DFT results

| crystal | space group | method | result | expt. |
|---|---|---|---|---|
| MgSc2SnO6 | R-3 | HSE | theoretical minimum direct band gap 5.79 eV; theoretical band gap with SOC 5.71 eV | - |
| NiMn$_2$TiO$_6$ | #148 | r2SCAN+U | theoretical minimum direct band gap 1.51 eV | - |
| AlVN$_2$ | #194 | HSE | theoretical minimum direct band gap 1.83 eV | - |
| tin(IV) sulfate | #7 | HSE | theoretical minimum direct band gap 4.71 eV; mass density 3.44 g/cc; signed distance to the hull of all other phases (positive above) 8 meV atom⁻¹ | - |
| alpha-FePO4 | P3121 | HSE | theoretical minimum direct band gap 4.25 eV; mass density 2.86 g/cc; signed distance to the hull of all other phases (positive above) -53 meV atom⁻¹ | density = 3.02 g/cm³ (α, trigonal) |
| Mg$_2$CdZn$_2$S$_5$ | #5 | HSE | theoretical minimum direct band gap 3.48 eV | - |
| K$_2$AgNbS$_4$ | #70 | HSE | theoretical minimum direct band gap 3.07 eV | - |
| AgCuHgSiSe$_4$ | #82 | HSE | theoretical minimum direct band gap 0.86 eV; theoretical band gap with SOC 0.79 eV | - |